First-principles data

PbGe4SiN8 in I-4 (-0.8% uniaxial strain along [001]) was studied in DFT-HSE06, where its calculated energy band gap equals 2.7 eV. AuScO2 in R-3m was studied in mBJ, where its directional harmonic mean hole mass ⟨1/m_h*⟩⁻¹ equals 0.493 m_e.